Within DFT (PBEsol), hexagonal TiO2 (space group No. 180) is found to have an ε_s of 8. Experiment gives TiO2 (rutile, P42/mnm) a static permittivity of 100 (ceramic).
MgAlInS4 (space group Imma) was studied in DFT (PBE), where its ε_s equals 12.